Simulation summary

| crystal | symmetry | system | theory | remark | isotropic hyperfine constant a(²⁹Si) [MHz] | ²⁹Si anisotropic hyperfine parameter b (with A∥ = a + 2b) [MHz] |
|---|---|---|---|---|---|---|
| diamond cubic Si | Fd-3m | As on Si's site next to interstitial N, charge +1, spin 1/2, about C1 symmetry, nucleus: Si with 4 Si at 2.33 to 2.36 Å, 3.72 Å from the atom with the most spin, the higher in isotropic coupling's size of 2 such | r²SCAN on HSE06 geometries | this charge is never the stable one; the isotropic part lacks core polarization | -25.5 | -3.57 |
| 4H-silicon carbide | P6₃mc, hexagonal | nearest-neighbor Nᵢ–Hᵢ pair, 4H polytype, charge +1, spin 1/2, about Cs symmetry, nucleus: Si with 1 N at 1.77 Å and 3 C at 1.82 to 1.88 Å, 1.77 Å from the atom with the most spin | DFT-HSE06 | the isotropic part lacks core polarization | 13.9 | -0.26 |